Calculations on Pt3Ti (space group Pmmn) with HSE06 yield a calculated electronic band gap of 0.0 eV.

With r²SCAN, we obtain for La3Pd2Ge4 (space group C2/m) (+1% uniaxial strain along [010]) a mean density of states in a window of roughly ±0.2 eV centred on E_F of 0.511 states/eV per atom, an energy relative to the unstrained structure of 0.664 meV/atom and a uniaxial stress (tension positive) of 0.866 GPa.